DFT results

formula & symmetry & case & functional & remark & result \\
\hline
amorphous SiO$_{2}$ surface with an OH density of 4.1 nm⁻² & - & etch step (*O)2Si(OH)2 + H2O(g) + H2O(g) → (*O)Si(OH)3 + *OH + H2O(g) (H2O breaking the Si-O back bond, with a second H2O as the proton's relay), at one SiO₄ unit with initial-state Si–O distances of 1.60, 1.63, 1.64 and 1.64 Å, lateral cell area 1.45 nm² & ωB97M-V//r2SCAN+rVV10 & not checked against measurements; one patch of a glass that a learned potential made; one site of one small amorphous model; the surface is metastable, as it has a lower form & overall reaction energy, separated reactants to separated products -0.18 eV; minimum ΔE$_{rxn}$ over the sites sampled (separated reactants → separated products) -0.44 eV; energy of reaction from the isolated reactants to the adsorbed products, without desorption -0.85 eV \\
cubic Y2O3 & Ia-3 & Hf on Y's site next to Hf on Y's site, charge -1, spin 1/2, on the Y site with 6 O at a mean 2.28 Å and the Y site with 6 O at a mean 2.28 Å, about C1 symmetry, nucleus: Y with 6 O at 2.28 to 2.36 Å, 3.84 Å from the atom with the most spin & PBEsol on HSE06 geometries & hardly checked against measurements for such a metal; the orbital term is left out, and may be large; the isotropic part lacks core polarization & isotropic HFCC of ⁸⁹Y -33.0 MHz; anisotropic ⁸⁹Y hyperfine parameter b (A∥ = a + 2b) -1.57 MHz \\
alpha-Al2O3 & R-3c & Cl on O's site next to Si on Al's site, charge 0, C1 symmetry, atom: the defect's Si, with 3 O as neighbours & HSE06 at r2SCAN's lattice & - & highest local vibrational mode (LVM) frequency with only this atom allowed to move 559 cm^-1 \\
Ir (iridium) & Fm-3m & brittle cleavage along a (111) sheet of Be solutes occupying Ir lattice sites, 1 Be per 4 primitive in-plane unit cells (planar density 3.91 × 10¹⁴ cm⁻²), electrically neutral cell, fracture plane between layers 2.22 Å apart, Be inside the crystal before fracture & r2SCAN & - & q$_{Bader}$(Be) 1.62 e; closest Be-Ir contact 2.678 Å; out-of-plane expansion at the sheet -0.05 Å \\
bare Ge(100), with buckled dimers (p(2×2)) & - & band of the symmetric C-H stretch of CH3 bonded to N (one mode per cell) at the reacting site after the step SiMe3(NMe2) → SiMe3* + NMe2*, 1.3 nm² cell & rev-vdW-DF2 & the product may have lower forms & harmonic wavenumber 2832 cm^-1 \\
HBr attack on an AlCl2(H2O)-SbH2 cluster representing AlSb with Al–Sb bond rupture in aqueous medium & - & 3 more waters included explicitly, 1 mol dm⁻³ etchant with its components already associated, proceeds directly with no adduct & B3LYP-D4/C-PCM & this method missed its lab check; the metal has fewer neighbors than in many solids, so may react far more easily than its film; the metal may hold too few waters; ωB97M-V's barriers on metals are below measured ones & rise in G at 25 °C evaluated between the same two points as the ωB97M-V barrier 51.0 kJ mol⁻¹ \\
antipolar orthorhombic Pbca HfO$_{2}$ with a gadolinium cation fraction of 12.5% and a compensating oxygen-vacancy concentration of 3.12% of O sites & - & in-plane lattice fixed to the polar phase's (111) plane at +2% biaxial strain, most stable orientation of this phase, one Hf$_{28}$Gd$_{4}$O$_{62}$ special quasirandom structure & r2SCAN+rVV10 & - & Gd effective coordination number 6.7; mean bond length around Gd 2.327 Å; Hf effective coordination number 6.5; mean bond length around Hf 2.135 Å; O effective coordination number 3.3; mean bond length around O 2.148 Å \\
a-In–Ga–Zn–O with cation ratio In:Ga:Zn = 5:1:6 & - & O atom (bonded to 2 In and 2 Zn; 3.87 Å from the defect) at interstitial H (charge -1; as a hydroxyl; nearest metals Zn at 2.5 Å, Zn at 2.6 Å, Ga at 2.6 Å, Zn at 2.7 Å and Zn at 3.0 Å) & LAK on r2SCAN geometries & such values missed their lab check; a learned potential made the glass; it may ionize in a larger cell; metals trap two of the electrons, and in HSE06 such forms are almost never as stable as charge +1; includes a lasting rearrangement of the glass; the sign means little, as η is near 1 & NQCC C_Q for ¹⁷O -2.69 MHz \\
freestanding ZrO$_{2}$ membrane with (101) faces and 6 cation layers, derived from the tetragonal P42/nmc polymorph & - & planes indexed in a 3.6 Å × 3.6 Å × 5.2 Å cell, no surface passivation, 1 substitutional Be (Zr site, 2nd cation layer) and 1 vacant O site per 45 Å² cell & PBEsol on r2SCAN+rVV10 geometries & not checked against measurements; the doped film is only metastable & E$_{sol}$ per Be (wurtzite BeO → monoclinic ZrO$_{2}$) 1.461 eV per Be; E$_{vac}$ offset change vs. undoped film (dopant-side face − far face) -0.85 eV \\
the reaction SiH3CH3* → CH3* + SiH3* on Ni/Si-terminated NiSi(111) precovered with 1.9 (Cp) per nm² & - & 1.54 nm² cell & rev-vdW-DF2 & this method missed its lab check on clean surfaces' barriers; an adsorbed state may be short-lived; only an estimate, as no saddle converged & reaction barrier measured from the adsorbed reactant 0.97 eV \\
a 3-atom Ti cluster on bare rutile TiO2(110) & - & lowest form found, unreacted with the surface & r2SCAN+rVV10 & this method missed its lab check; the intact adatom is only metastable; rests on an intact structure that is metastable against reacting with the surface; the flat form may be barely stable, or a saddle; depends on the slab's thickness & cluster binding energy per atom vs. separated adatoms on the surface (positive = bound) -0.36 eV; energy cost of splitting off one atom as an isolated adatom -0.65 eV \\
a-In–Ga–Zn–O with cation ratio In:Ga:Zn = 2:1:3 & - & O atom (bonded to 1 In, 1 Ga and 1 Zn; 1.52 Å from the defect) at interstitial H (charge -1; as a hydroxyl; nearest metals Ga at 2.3 Å, Zn at 2.6 Å, Ga at 2.6 Å, In at 2.8 Å and In at 2.8 Å) & r2SCAN & not checked against measurements; a learned potential made the glass; metals trap two of the electrons, and in HSE06 such forms are almost never as stable as charge +1; includes a lasting rearrangement of the glass; without the cell's charged background, about 0.2 eV higher per unit of positive charge; with the core hole its sign may differ & O 1s XPS binding energy shift (initial-state approximation) referenced to the mean of all O sites in the defect-free film -0.10 eV; initial-state oxygen 1s core-electron binding energy minus that of the same atom without the defect 0.13 eV \\